Simulation summary

Crystal	Symmetry	Method	Remark	E_f [eV atom⁻¹]	expt.
GaS	No. 166	PET-MAD-S 1.6 (machine-learned potential)	doubtful: it includes the strain energy of another functional's geometry	-0.8	GaS (P63/mmc): formation enthalpy -194.1 kJ/mol (298 K)
Ni₂Ge	No. 194	r2SCAN	-	-0.3	Ni2Ge (Pnma): formation enthalpy -110.1 kJ/mol
HfSiO₄	No. 115	PBE	doubtful	-2.5	HfSiO4 (hafnon (zircon structure), I41/amd): formation enthalpy -2050.6 kJ/mol (298 K, drop solution calorimetry)
In₃Ga₂AlN₆	No. 8	PBEsol+D3(BJ)	doubtful: it includes the strain energy of another functional's geometry	-0.6	-
WO3	P-421m	LDA	-	-2.5	WO3 (P21/c): formation enthalpy -836.8 kJ/mol (298 K, summed from stepwise oxidation enthalpies)
ordered Ge₀.₅Si₀.₅O₂	No. 82	r2SCAN	-	-2.3	-
TiSi₄C₅	No. 44	PET-MAD-S 1.6 (machine-learned potential)	-	-0.3	-
In₃P₂Sb	No. 20	PBEsol	-	-0.1	-
ScSbSe₂Te	No. 160	PET-OMAD-S+D3(BJ) (machine-learned potential)	-	-0.8	-
ScTaP₂	No. 194	PBEsol	-	-1.2	-
KHgCl₃	No. 221	vdW-DF-cx	-	-1.6	KHgCl3 (phase not stated): formation enthalpy -671.1 kJ/mol
Pb2HfSnO6	P4/mmm	PBEsol	doubtful: it includes the strain energy of another functional's geometry	-2.1	-